First-principles data

Calculations on C4H8ClLiO2 (P212121) with HSE06 yield a calculated smallest direct band-gap energy Eg,dir of 7.12 eV and a calculated energy gap including spin-orbit interaction of 7.08 eV.
Calculations on orthorhombic CH7ClCuN2O6 (Pnma) with HSE06 yield a calculated smallest direct band-gap energy Eg,dir of 4.24 eV.
Calculations on monoclinic Ba2RhIr3O12 (C2) with HSE06 yield a calculated smallest direct band-gap energy Eg,dir of 0.59 eV.
With HSE06, we obtain for tetragonal Fr2AmCl6 (I4/mmm) a calculated smallest direct band-gap energy Eg,dir of 1.87 eV.
Calculations on triclinic C7H12ClCuN5O6 (P-1) with HSE06 yield a calculated smallest direct band-gap energy Eg,dir of 3.24 eV.
With HSE06, we obtain for orthorhombic ordered K1.5Na0.5Te (Ibam) a calculated smallest direct band-gap energy Eg,dir of 2.78 eV, a calculated energy gap including spin-orbit interaction of 2.54 eV and a calculated smallest same-k valence-to-conduction gap with SOC of 2.54 eV.
Calculations on monoclinic BaMgP2O7 (P2_1/c) with HSE06 yield a calculated smallest direct band-gap energy Eg,dir of 7.29 eV and a calculated energy gap including spin-orbit interaction of 7.29 eV.
Calculations on orthorhombic Ba2ScAlS5 (Cmc2_1) with HSE06 yield a calculated smallest direct band-gap energy Eg,dir of 3.03 eV and a calculated energy gap including spin-orbit interaction of 2.87 eV.
Calculations on Pb(AsF6)F (P-1) with HSE06 yield a calculated smallest direct band-gap energy Eg,dir of 6.07 eV, a calculated energy gap including spin-orbit interaction of 5.87 eV and a calculated smallest same-k valence-to-conduction gap with SOC of 5.91 eV.
Calculations on rhombohedral MgMnCl4 (R-3m) with HSE06 yield a calculated smallest direct band-gap energy Eg,dir of 5.54 eV.
Calculations on orthorhombic LaTeBr (Pnma) with HSE06 yield a calculated smallest direct band-gap energy Eg,dir of 1.33 eV, a calculated energy gap including spin-orbit interaction of 1.10 eV and a calculated smallest same-k valence-to-conduction gap with SOC of 1.10 eV.
Calculations on Li3Ca2OsO6 (C2/m) with HSE06 yield a calculated smallest direct band-gap energy Eg,dir of 2.99 eV.
Calculations on Na3BaCa2BiSb2 (Amm2) with HSE06 yield a calculated smallest direct band-gap energy Eg,dir of 1.33 eV, a calculated energy gap including spin-orbit interaction of 0.91 eV and a calculated smallest same-k valence-to-conduction gap with SOC of 1.00 eV.
With r2SCAN+rVV10, we obtain for C8H16Cl2CuHg2N8 (P-1) a calculated smallest direct band-gap energy Eg,dir of 2.80 eV and a calculated energy gap including spin-orbit interaction of 1.73 eV.
With r²SCAN, we obtain for rhombohedral ordered Cs0.25Li0.75NO3 (R32) a calculated smallest direct band-gap energy Eg,dir of 3.08 eV.
Calculations on monoclinic CaCuGe2O6 (P2_1/c) with r²SCAN yield a calculated smallest direct band-gap energy Eg,dir of 1.57 eV.
With GW (G0W0@r2SCAN), we obtain for monoclinic OsPS (P2_1/c) a calculated smallest direct band-gap energy Eg,dir of 1.72 eV, a Z(VBM) of 0.77, a quasiparticle residue at the bottom of the conduction band of 0.77, a calculated energy gap including spin-orbit interaction of 1.31 eV and a calculated smallest same-k valence-to-conduction gap with SOC of 1.66 eV.
With HSE06, we obtain for tetragonal Cs2KTaTe4 (I-42m) a calculated smallest direct band-gap energy Eg,dir of 2.07 eV, a calculated energy gap including spin-orbit interaction of 1.91 eV and a calculated smallest same-k valence-to-conduction gap with SOC of 1.91 eV.
With HSE06, we obtain for AuSiAs (C2) a calculated smallest direct band-gap energy Eg,dir of 1.15 eV, a calculated energy gap including spin-orbit interaction of 0.78 eV and a calculated smallest same-k valence-to-conduction gap with SOC of 1.10 eV.
With HSE06, we obtain for orthorhombic Y3NbO7 (C222_1) a calculated smallest direct band-gap energy Eg,dir of 4.66 eV and a calculated energy gap including spin-orbit interaction of 4.41 eV.
Calculations on monoclinic Cs2RbAcBr6 (P2_1/c) with r2SCAN+rVV10 yield a calculated smallest direct band-gap energy Eg,dir of 5.29 eV and a calculated energy gap including spin-orbit interaction of 5.11 eV.
Calculations on tetragonal Rb4AuOBr (I4mm) with HSE06 yield a calculated smallest direct band-gap energy Eg,dir of 1.62 eV, a calculated energy gap including spin-orbit interaction of 1.47 eV and a calculated smallest same-k valence-to-conduction gap with SOC of 1.57 eV.
Calculations on Sr2AuO2Cl (R-3m) with HSE06 yield a calculated smallest direct band-gap energy Eg,dir of 3.90 eV, a calculated energy gap including spin-orbit interaction of 3.73 eV and a calculated smallest same-k valence-to-conduction gap with SOC of 3.73 eV.
Calculations on tetragonal MnRhTaO6 (P4_2nm) with HSE06 yield a calculated smallest direct band-gap energy Eg,dir of 2.32 eV and a calculated energy gap including spin-orbit interaction of 2.16 eV.
Calculations on orthorhombic Rb2ZnSe2 (Ibam) with HSE06 yield a calculated smallest direct band-gap energy Eg,dir of 3.20 eV and a calculated energy gap including spin-orbit interaction of 3.08 eV.
Calculations on rhombohedral CrSn3(PO4)6 (R3) with HSE06 yield a calculated smallest direct band-gap energy Eg,dir of 1.64 eV, a calculated energy gap including spin-orbit interaction of 1.63 eV and a calculated smallest same-k valence-to-conduction gap with SOC of 1.63 eV.
With HSE06, we obtain for monoclinic BaAl2Ge2O8 (P2_1/c) a calculated smallest direct band-gap energy Eg,dir of 5.95 eV and a calculated energy gap including spin-orbit interaction of 5.95 eV.
With HSE06, we obtain for cubic Ca3Y2Si3O12 (Ia-3d) a calculated smallest direct band-gap energy Eg,dir of 5.67 eV and a calculated energy gap including spin-orbit interaction of 5.67 eV.
Calculations on Cs2Li2FeO4 (P-1) with HSE06 yield a calculated smallest direct band-gap energy Eg,dir of 2.53 eV.
Calculations on C7H15NO5 (P21) with HSE06 yield a calculated smallest direct band-gap energy Eg,dir of 6.73 eV and a calculated energy gap including spin-orbit interaction of 6.71 eV.
Calculations on orthorhombic GeS2 (Ibam) with HSE06 yield a calculated smallest direct band-gap energy Eg,dir of 3.13 eV and a calculated energy gap including spin-orbit interaction of 3.03 eV. Experimentally, GeS2 (phase not stated) has a band gap of 3.4 eV.
With HSE06, we obtain for TlCoZrSe3 (P21/m) a calculated smallest direct band-gap energy Eg,dir of 1.16 eV and a calculated energy gap including spin-orbit interaction of 1.02 eV.